Pd₈InSi₂ (C2/m) by DFT-r2SCAN -> imaginary part of the dielectric constant due to interband transitions at 3 eV 9.6, imaginary part of the dielectric constant due to interband transitions at 5 eV 5.7
FePd₄Cu (Cmmm) by DFT-r2SCAN -> imaginary part of the dielectric constant due to interband transitions at 0.5 eV 46, imaginary part of the dielectric constant due to interband transitions at 0.75 eV 37, imaginary part of the dielectric constant due to interband transitions at 1 eV 40, imaginary part of the dielectric constant due to interband transitions at 1.25 eV 41, imaginary part of the dielectric constant due to interband transitions at 1.5 eV 36, imaginary part of the dielectric constant due to interband transitions at 2 eV 22
Hf₄RuZn₃ (P4/mmm) by DFT-r2SCAN -> imaginary part of the dielectric constant due to interband transitions at 0.5 eV 39, imaginary part of the dielectric constant due to interband transitions at 0.75 eV 29, imaginary part of the dielectric constant due to interband transitions at 1 eV 29, imaginary part of the dielectric constant due to interband transitions at 1.25 eV 29, imaginary part of the dielectric constant due to interband transitions at 1.5 eV 28, imaginary part of the dielectric constant due to interband transitions at 2 eV 28
Ca4AgAu5 (P4/mmm) by DFT-r2SCAN -> imaginary part of the dielectric constant due to interband transitions at 3 eV 6.3, imaginary part of the dielectric constant due to interband transitions at 5 eV 5.1
Hf₂AlB₆ (P6/mmm) by DFT-r2SCAN -> imaginary part of the dielectric constant due to interband transitions at 3 eV 15, imaginary part of the dielectric constant due to interband transitions at 5 eV 9.8
YCo2Ga2 (P4/nmm) by DFT-r2SCAN -> imaginary part of the dielectric constant due to interband transitions at 0.5 eV 88, imaginary part of the dielectric constant due to interband transitions at 0.75 eV 48, imaginary part of the dielectric constant due to interband transitions at 1 eV 45, imaginary part of the dielectric constant due to interband transitions at 1.25 eV 37, imaginary part of the dielectric constant due to interband transitions at 1.5 eV 25, imaginary part of the dielectric constant due to interband transitions at 2 eV 15
Sc₄ZnSnN₂ (P-6m2) by DFT-r2SCAN -> imaginary part of the dielectric constant due to interband transitions at 0.5 eV 42, imaginary part of the dielectric constant due to interband transitions at 0.75 eV 44, imaginary part of the dielectric constant due to interband transitions at 1 eV 41, imaginary part of the dielectric constant due to interband transitions at 1.25 eV 22, imaginary part of the dielectric constant due to interband transitions at 1.5 eV 18, imaginary part of the dielectric constant due to interband transitions at 2 eV 12
ScZr₄Rh (C2/m) by DFT-r2SCAN -> imaginary part of the dielectric constant due to interband transitions at 0.5 eV 73, imaginary part of the dielectric constant due to interband transitions at 0.75 eV 61, imaginary part of the dielectric constant due to interband transitions at 1 eV 47, imaginary part of the dielectric constant due to interband transitions at 1.25 eV 40, imaginary part of the dielectric constant due to interband transitions at 1.5 eV 31, imaginary part of the dielectric constant due to interband transitions at 2 eV 24
MgRhAg (P3m1) by DFT-r2SCAN -> imaginary part of the dielectric constant due to interband transitions at 3 eV 11, imaginary part of the dielectric constant due to interband transitions at 5 eV 3.6
ThRu2Ge2 (I4/mmm) by DFT-r2SCAN -> imaginary part of the dielectric constant due to interband transitions at 0.5 eV 23, imaginary part of the dielectric constant due to interband transitions at 0.75 eV 16, imaginary part of the dielectric constant due to interband transitions at 1 eV 12, imaginary part of the dielectric constant due to interband transitions at 1.25 eV 12, imaginary part of the dielectric constant due to interband transitions at 1.5 eV 13, imaginary part of the dielectric constant due to interband transitions at 2 eV 18
CaZn₂Ga₃ (P6/mmm) by DFT-r2SCAN -> imaginary part of the dielectric constant due to interband transitions at 3 eV 15, imaginary part of the dielectric constant due to interband transitions at 5 eV 3.5
ZrNbB₂ (Amm2) by DFT-r2SCAN -> imaginary part of the dielectric constant due to interband transitions at 0.5 eV 13, imaginary part of the dielectric constant due to interband transitions at 0.75 eV 15, imaginary part of the dielectric constant due to interband transitions at 1 eV 16, imaginary part of the dielectric constant due to interband transitions at 1.25 eV 19, imaginary part of the dielectric constant due to interband transitions at 1.5 eV 23, imaginary part of the dielectric constant due to interband transitions at 2 eV 18